First-principles data

[r2SCAN+rVV10] melt-quenched amorphous Si–Zr–O–N (35.6 at.% Si, 1.9 at.% Zr, 37.5 at.% O and 25 at.% N) (remark: a learned potential made the glass; the cells have voids): density = 2.61 g/cm³
[r2SCAN+rVV10] melt-quenched amorphous Hf20.1La8.3Al7.6O64 (remark: a learned potential made the glass): density = 7.61 g/cm³
[r2SCAN+rVV10] amorphous In18Ag14Te68 (remark: a learned potential made the glass): harmonic heat capacity (500 K) = 0.202 J/(g K), harmonic heat capacity (600 K) = 0.203 J/(g K)
[r2SCAN+rVV10] melt-quenched amorphous Zr17.8La9.1Ti4.2Si3.8O65.2 (remark: a learned potential made the glass; this method failed its lab check; its conductivities tend to be low): Allen-Feldman thermal conductivity (600 K) = 0.961 W/(m K)